r²SCAN+rVV10 gives a surface Rh atom (bonded to 9 Rh, and to C and S of the adsorbate; 0.2 Å above the adsorbate-free surface's top heavy atom) beside reacted thiophene (rearranged) on uncovered (111) face of rhodium (θ = 1.01 nm⁻²) (remark: other products may be lower) a shortest bond length Rh-Rh of 2.66 Å, a longest bond length Rh-Rh of 2.88 Å, a bond length Rh-C (to the adsorbate) of 2.06 Å and a bond length Rh-S (to the adsorbate) of 2.29 Å.